DFT results

Task: estimate the PBEsol ΔSCF on r2SCAN+rVV10 geometries result for a Hf atom (in C12H30HfN3; bonded to 3 N and C, and to 2 O of the surface) of the adsorbed product of the step O-H* + Hf(NEt2)4 → O-Hf(NEt2)3* + HNEt2 on hydroxylated monoclinic HfO₂(-111) surface (2.3 terminal OH/nm², 2.3 bridging OH/nm²) (adsorption density 0.76 nm⁻²) (remark: not checked against measurements; the product may have lower forms; less sure for a transition metal in a compound).
Answer: core-level Hf 4f7/2 binding-energy shift (relative to Hf bonded to 4 N in gaseous Hf(NEt2)4) 0.56 eV

Q: What does LC-ωPBE give for a dangling bond of N3≡Ga• type near the Al₀.₂₅Ga₀.₇₅N(0001)/Al₂O₃ interface (0.9 Å into the Al0.25Ga0.75N from interface 1, the Ga face, (0001), of Al0.25Ga0.75N against Al2O3, total charge 0, reaction: Ga• + HCl → Ga-Cl + H) (remark: one path at one site in one model; not checked against measurements)?
A: The forward reaction barrier is 0.07 eV, the reverse reaction barrier is 0.64 eV and the energy of the final state relative to the initial state is -0.57 eV.

Task: estimate the CCSD(T)//ωB97X-D3(BJ) result for gaseous SnCl2I2 (name: dichlorodiiodotin) (remark: not checked against measurements; probably a little low, as the bonds to iodine come out too short).
Answer: electron affinity (vertical) 1.51 eV and anion vertical detachment energy 3.29 eV

Task: estimate the r2SCAN+rVV10 result for a neutral Si atom on Ga's site in H:GaP(001)-2×2 (one H adsorbed on each dimer, 1.18 nm² slab cell).
Answer: bond length averaged over all bonds from a second-atomic-layer Si atom to the host lattice 2.35 Å, mean length of the Si atom's bonds to the host (in the fourth atomic layer) 2.25 Å, mean Si-host bond distance (Si in the 6th atomic layer) 2.28 Å, mean length of the Si atom's bonds to the host (in the eighth atomic layer) 2.27 Å and mean length of the Si atom's bonds to the host (in the tenth atomic layer) 2.28 Å

Task: estimate the r2SCAN result for a Zn atom (bonded to 3 O; to 4 O without the defect; 2.38 Å from the defect) at an O vacancy (charge 0; the missing O was bonded to 1 In and 4 Zn; nearest metals Zn at 1.7 Å, Zn at 1.7 Å, In at 2.3 Å, Zn at 2.3 Å and Zn at 2.4 Å) in amorphous In-Zn-O with In:Zn = 1:5 (remark: not checked against measurements; a learned potential made the glass; it may ionize in a larger cell; with the core hole its sign may differ).
Answer: initial-state Zn 1s binding energy relative to the average for zinc in the defect-free film 0.74 eV and initial-state Zn 1s core-level binding energy shift relative to the same atom in the defect-free structure 0.50 eV

Task: estimate the PW6B95-D3(BJ)//ωB97X-D3(BJ) result for the formation of RuCl(CO)₃ and HCl from RuCl₂(CO)₃ and a free H atom via gas-phase abstraction (remark: the same calculation in ωB97M-V missed its lab check on transition metals' reaction enthalpies).
Answer: heat of reaction ΔH at 298 K -139.9 kJ mol⁻¹

Task: estimate the r2SCAN result for wurtzite Al0.75Sc0.25N with O on 6.25% of the anion sites and compensating vacancies on 2.08% of the cation sites ((0001) film at 0% biaxial strain, one quasi-random Al35Sc12N45O3 cell, single domain) (remark: the same calculation in r2SCAN+rVV10 missed its lab check).
Answer: out-of-plane d33,f of a substrate-clamped film 7.82 pm/V

Task: estimate the B3LYP-D4/C-PCM result for wet-chemical oxidation by aqueous HO₂⁻ of the Ge-H bond in GeF₃-H (3 additional explicit water molecules, 1 M etchant, stepwise oxidation) (remark: this method missed its lab check; ωB97M-V's barriers for Ge and SiGe are far above those from measured etch rates).
Answer: Gibbs free energy at 25 °C of the upper point relative to the lower point (points taken from the ωB97M-V barrier) 102.3 kJ mol⁻¹

Q: What does r2SCAN on r2SCAN+rVV10 geometries give for reacted PhSH (split into C6H5S (on W) and H (on W)) on uncovered (110) face of tungsten (adsorption density 0.88 nm⁻²) (remark: other products may be lower)?
A: The work function after adsorption is 4.10 eV.

Q: What does RPBE on rescaled r2SCAN geometries give for an unsupported Ø 0.56 nm nanowire with [100] axial orientation, made of intermetallic NiAl (Pm-3m) (Al₃Ni₃ per period, 6 atoms in total) (remark: this method missed its lab check on elements' work functions)?
A: The electron work function is 4.24 eV.

Task: estimate the rev-vdW-DF2 on r2SCAN+rVV10 geometries result for the reaction Si-O + HF → Si-F + H-O of one molecule with one Si-O bond in phosphosilicate glass (PSG) with P:Si = 1:8 (Si₃₂P₄O₇₄ model) (a single typical 1.61 Å bond between the attacked Si (bound to 4 O) and the leaving O (bound to 2 Si, bond angle 162°)) (remark: the same calculation in r2SCAN+rVV10 missed its lab check on reaction energies; the glass is a bond-switching model).
Answer: energy change on reaction, starting from the free gas and the gas-free glass (negative when favoured) -0.24 eV

Q: What does LAK on r2SCAN geometries give for an O atom (bonded to 2 In and 1 Ga at 1.80 to 2.20 Å) in InGaZnO₄ in a low-density amorphous state at 5.24 g/cm³ (quenched sample no. 7, free of defects) (remark: such values missed their lab check; a learned potential made the glass)?
A: The electric quadrupole coupling constant C_Q of the O-17 nucleus is 4.29 MHz.

Q: What does LAK on r2SCAN geometries give for an O atom (bonded to 1 Ga and 2 Zn at 1.86 to 2.02 Å) in a-In–Ga–Zn–O with cation ratio In:Ga:Zn = 2:2:1 (quenched sample no. 8, free of defects) (remark: such values missed their lab check; a learned potential made the glass)?
A: The electric quadrupole coupling constant C_Q of the O-17 nucleus is -2.42 MHz.

Q: What does scalar-relativistic LDA give for an isolated pair of neutral Cr and Kr atoms (lowest electronic state found, head-on collision, by centre-of-mass energy) (remark: not checked against measurements)?
A: The minimum approach distance at an energy of 1000 eV is 0.562 Å and the minimum approach distance at an energy of 3000 eV is 0.3897 Å.

Task: estimate the ωB97M-V//ωB97X-D3(BJ) result for the gas-phase dissociative electron attachment e⁻ + Si(CH2SiMe3)(OMe)3 → Si(CH2SiMe3)(OMe)2 + OCH3⁻ (remark: not checked against measurements).
Answer: thermodynamic threshold (T = 0 K) 3.80 eV

Q: What does RPBE on rescaled r2SCAN geometries give for a freestanding 0.57-nm-thick (110)-oriented thin film of intermetallic CuAl₂ (I4/mcm) (5-atomic-layer slab with two Al-terminated surfaces, each cleaved 1.35 Å above the underlying Al layer) (remark: not checked against measurements)?
A: The E − E_bulk per atom (0 K, μ of excess atoms set to that of metallic Al) is 0.310 eV/atom and the nominal-area surface energy γ (0 K, excess atoms at the chemical potential of bulk Al metal) is 0.94 J/m².

Q: What does HSE06 give for the Ga–vacancy pair moving on the Al sublattice in sapphire (Al₂O₃) (path: the lowest for long-range travel, charge -3) (remark: not checked against measurements)?
A: The diffusion energy barrier is 2.34 eV.

Q: What does r2SCAN+rVV10//rev-vdW-DF2 give for the reaction RhCl(CO)2* + Si* → Rh(CO)2* + SiCl* on Rh(211) (remark: the same calculation in rev-vdW-DF2 missed its lab check; the barrier may be too low, as DFT didn't follow the whole path; a much lower path may exist; the slab's lower magnetic state isn't used)?
A: The transition-state energy relative to the separately adsorbed reactants is 1.75 eV.

Task: estimate the HSE06 result for an O vacancy with added 2 H near the interface of amorphous Al2O3 on amorphous InGa3Zn2O8 (2.6 Å into the amorphous InGa3Zn2O8 from interface 1) (remark: one site in one model; the passivant doesn't stay bonded at the defect; its depth differs with its charge).
Answer: net magnetic moment (spin only) in charge state +3 1 Bohr magnetons and peak single-atom spin from Hirshfeld population analysis, on Zn, in the +3 charge state 0.21 Bohr magnetons

Task: estimate the r2SCAN+rVV10 result for polar orthorhombic (Pca21) Hf0.5Zr0.5O2 with Ga on 12.5% of the cation sites and Ta on 12.5% of the cation sites (stress-free, one quasi-random Hf12Zr12Ga4Ta4O64 cell, single domain, axis 1 the long one and 3 along the polarization as counted from fluorite) (remark: not checked against measurements).
Answer: piezoelectric coefficient e31 -3.57 C/m2, piezoelectric coefficient e32 -2.37 C/m2, piezoelectric coefficient e15 -0.51 C/m2 and piezoelectric coefficient e24 0.83 C/m2

Task: estimate the transition-state theory on optB88-vdW//r2SCAN+rVV10 result for the reaction [C6H17NSi2]H* + Hf(NMe2)4 → [C6H17NSi2]Hf(NMe2)3* + HNMe2 (Hf(NMe2)4 = tetrakis(dimethylamido)hafnium) at a full inhibitor layer of hexamethyldisilazane (bound by SiMe3(NHSiMe3) → Si2C6H18N* + ½ H2; 1.9 per nm²) on clean (0001) facet of Ru (A = 1.57 nm², P = 10 Pa) (remark: not checked against measurements; other bonds change too; with estimated vibrations).
Answer: Arrhenius activation energy of the surface reaction starting from the adsorbed state at 250 °C 0.38 eV, log10[k(250 °C)/s⁻¹] for the adsorbed precursor state reacting 4.9, log10 of the back-reaction rate constant in s⁻¹ at 250 °C 4.4, Arrhenius desorption energy E_des of the gaseous product, T = 250 °C 0.91 eV, log10 of the desorption rate constant of the gaseous product in s⁻¹ at 250 °C 9.3 and log10 of the reactive sticking probability at 250 °C -7.3

Task: estimate the r2SCAN+rVV10 result for scandium-doped HfO₂ in the polar Pca2_1 phase, Sc on 12.5% of cation sites with compensating V_O on 3.12% of O sites ((001) thin film under +2% biaxial strain, one quasirandom Hf₂₈Sc₄O₆₂ supercell) (remark: not checked against measurements).
Answer: one third of the trace of the static dielectric tensor at fixed strain 23.9, εzz^S (static, z along the film normal) 26.3, average high-frequency dielectric constant ε∞ 4.65, ε11^S (static, a = long axis) 20.8, εb at fixed strain (static) 24.5 and static dielectric constant along the polar c axis at fixed strain 26.3

Q: What does r2SCAN+rVV10 give for F2 adsorbed on bare Ti(0001) (coverage 0.84 per nm², reacted: split into 2 × F (on Ti), 1 F-F bond opened) (remark: the slab's magnetism is unchecked; the slab's magnetism is probably much exaggerated)?
A: The nonlocal dispersion contribution to the adsorption energy is -0.15 eV.

Task: estimate the r2SCAN result for a Zn atom (bonded to 4 O and 1 H; to 5 O without the defect; 1.80 Å from the defect) at an O vacancy holding one H (charge -1; as H on metal; the missing O was bonded to 1 In and 2 Zn; nearest metals Zn at 1.9 Å, Zn at 2.2 Å, In at 2.4 Å, In at 2.8 Å and Zn at 3.1 Å) in a-In–Ga–Zn–O with cation ratio In:Ga:Zn = 2:1:3 (remark: not checked against measurements; a learned potential made the glass; it may ionize in a larger cell; metals trap two of the electrons, and in HSE06 such forms are almost never as stable as charge +1; without the cell's charged background, about 0.2 eV higher per unit of positive charge; with the core hole its sign may differ).
Answer: initial-state Zn 1s binding energy relative to the average for zinc in the defect-free film -0.04 eV and initial-state Zn 1s core-level binding energy shift relative to the same atom in the defect-free structure 0.50 eV